DFT results

| Formula | Space group | System | Functional | Result |
|---|---|---|---|---|
| tetragonal BiOBr | P4/nmm, no. 129 | -4.5% biaxial strain in the (001) plane | G0W0+BSE | optical transition energy (median) 5.892 eV |
| Ag<sub>2</sub>PbHfO<sub>4</sub> | P-6m2, no. 187 | - | r²SCAN | density ρ 8.311 g/cm³; mean nearest-neighbour distance 2.164 Å; lattice parameter a 3.849 Å; lattice parameter c 10.36 Å; average nearest-neighbor distance at the 2-coordinate Hf site 1.964 Å |